Q: What does r²SCAN give for Sr2PdGa3 (Fmmm, orthorhombic)?
A: The ΔEf is -0.61 eV per atom.

Q: What does PET-OMat-S (machine-learned potential) give for AlAsS4 (I-4)?
A: The ΔEf is -0.41 eV per atom.

Q: What does r²SCAN give for Hf3Te2Se (R32, rhombohedral)?
A: The ΔEf is -0.93 eV per atom.

Task: estimate the MACE-MPA-0+D3(BJ) (machine-learned potential) result for CClN (I4mm).
Answer: ΔEf 0.19 eV per atom

Task: estimate the SCAN result for Pd2Au3In3 (P-62m, hexagonal) (remark: doubtful: it includes the strain energy of another functional's geometry).
Answer: ΔEf -0.38 eV per atom

Task: estimate the PET-OMat-S (machine-learned potential) result for Ti2Fe2Rh2ZnAl (P-4m2, tetragonal).
Answer: ΔEf -0.58 eV per atom

Q: What does DFT-LDA give for GeSSe (Pm, monoclinic) (remark: doubtful: it includes the strain energy of another functional's geometry)?
A: The ΔEf is -0.24 eV per atom.

Q: What does GGA-PBEsol give for Na2MnSiSe4 (P-4)?
A: The ΔEf is -0.67 eV per atom.